| Compound | Space group | Functional | Volume [A^3/atom] |
|---|---|---|---|
| Na2SbO3F | I4mm | AM05 | 13.3 |